Computed values

Within ωB97M(2) with measured sublimation enthalpies, the reaction Ru(dmpd)2(g) + 4 chd(g) → Ru(s) + 4 cyclo[CH2CH2CH2CH2CHCH](g) + 7/3 C6H6(g) (chd: 1,3-cyclohexadiene, dmpd: 2,4-dimethylpentadienyl) (remark: the same calculation in ωB97M-V missed its lab check) is found to have an enthalpy of reaction at 298 K of -3.96 eV.
Within ωB97M(2) with measured sublimation enthalpies, the reaction Ir(C2H4)2Cp(g) + 9 HCOOH(g) → Ir(s) + 18 CO(g) + 31/2 H2(g) (remark: the same calculation in ωB97M-V missed its lab check) is found to have an enthalpy of reaction at 298 K of 13.31 eV.
Within ωB97M-V with measured sublimation enthalpies, the reaction AlH3(N(CH3)3)(g) + 1/2 [RhCl(CO)2]2(g) → Rh(s) + AlCl(g) + N(CH3)3(g) + 2 CO(g) + 3/2 H2(g) (remark: this method missed its lab check) is found to have an enthalpy of reaction at 298 K of 1.00 eV.
the reaction Mo(N(CH3)2)4(g) + 3 Zn(C2H5)2(g) → Mo(s) + 3 Zn(g) + HN(CH3)2(g) + 15/2 C2H4(g) + 3 HCN(g) + 7 H2(g) was studied in ωB97M(2) with measured sublimation enthalpies (remark: the same calculation in ωB97M-V missed its lab check), where its enthalpy of reaction at 298 K equals 10.18 eV.
Within ωB97M-V with measured sublimation enthalpies and rev-vdW-DF2's formation energy of the solid, the reaction MoCl4(g) + 3/2 Si2H6(g) → MoSi2(s) + SiCl4(g) + 9/2 H2(g) (remark: this method missed its lab check) is found to have an enthalpy of reaction at 298 K of -5.79 eV.